{"formula": "Ba", "sg": "Im-3m", "lab value": "bulk modulus = 10 GPa", "xc": "optB88-vdW", "B_0 [GPa]": 9}